Computed values

At the PW91 level, an isolated sheet of AlPN<sub>2</sub> (space group C2/m, #12) (2 layers thick) shows an electron affinity (EA) of 4.3 eV.
According to r2SCAN+rVV10, an isolated sheet of GeSnSTe (space group Amm2, #38) (1-layer) (remark: doubtful) has an electron affinity (EA) of 3.7 eV.
According to LDA, an isolated sheet of GaS has an electron affinity (EA) of 4.2 eV.
According to WC, a (0001) thin film of Rh<sub>2</sub>S<sub>3</sub> (thickness ≈ 8 Å) has an electron affinity (EA) of 5.0 eV.
At the PBE level, the CrTaO<sub>4</sub> (110) surface (space group I4<sub>1</sub>md, #109) (4.7 Å thick) shows an electron affinity (EA) of 5.1 eV.
According to r2SCAN, the Si<sub>5</sub>C (100) surface (space group I-4m2, #119) (3.6 Å film with H-terminated surfaces) has an electron affinity (EA) of 3.3 eV.
According to PBE+D4, an isolated sheet of Al<sub>3</sub>InGa<sub>2</sub>TeSe<sub>5</sub> (remark: doubtful) has an electron affinity (EA) of 3.8 eV.
At the PBE level, the (100) surface plane of cassiterite (SnO<sub>2</sub>) (12.1 Å thick) shows an electron affinity (EA) of 6.6 eV. In experiments on SnO2 (P42/mnm), the electron affinity is 4.3 eV.
At the PBEsol level, the alpha-GeTe (11-20) surface (8.5 Å thick) shows an electron affinity (EA) of 4.2 eV. Experiment gives GeTe (R3m) an electron affinity of 4.2 eV (2e+20 carriers per cm³, from Al-Al2O3-GeTe junction, tunnelling).
At the HSE06@PBE level, the fluorite-type SrF<sub>2</sub> (111) surface (6.6 Å thick) shows an electron affinity (EA) of 1.1 eV.
At the PBE level, the Sr<sub>2</sub>NF (11-20) surface (space group R-3m, #166) (3.8 Å thick) shows an electron affinity (EA) of 1.7 eV.
At the r2SCAN level, the Cs<sub>2</sub>MoTlF<sub>6</sub> (110) surface (space group Fm-3m, #225) (10.1 Å thick) shows an electron affinity (EA) of 2.2 eV.
According to PBEsol, an atomically thin sheet of Al$_{4}$S$_{2}$SeTe (remark: doubtful) has an electron affinity (EA) of 4.0 eV.
At the PBEsol level, the MgTa<sub>2</sub>O<sub>6</sub> (001) surface (space group P4<sub>2</sub>/mnm, #136) (18.4 Å thick) shows an electron affinity (EA) of 4.8 eV.
According to r2SCAN, the (11-20) surface of O3-NaCoO2 (space group R-3m) (7.2 Å film) has an electron affinity (EA) of 3.2 eV.
At the PBE+D3(BJ) level, an isolated sheet of ScAgP<sub>2</sub>S<sub>6</sub> (space group P-31c, #163) (2 layers thick) shows an electron affinity (EA) of 4.2 eV.